r2SCAN ΔSCF on r2SCAN+rVV10 geometries gives a V atom (in C3H7O2V; bonded to 2 O, and to 2 O of the surface) of the adsorbed product of the step O-H* + O-VO(OiPr)2* → (O)2VO(OiPr)* + iPrOH (earlier: VO(OiPr)3 binds at O-H and loses OiPr as iPrOH) on amorphous SiO2 with 4.1 OH per nm² (coverage 0.69 per nm²) (remark: not checked against measurements; one small patch, and a learned potential made the glass; the surface is metastable, as it has a lower form; the product may have lower forms; less sure, as electrons probably drifted into a level that the hole pulls down; less sure for a transition metal in a compound) a core-level V 2p3/2 binding-energy shift (relative to V bonded to 4 O in gaseous VO(OiPr)3) of 1.22 eV and a final-state (screening) part of the V 2p3/2 shift (relative to V bonded to 4 O in gaseous VO(OiPr)3) of -0.47 eV.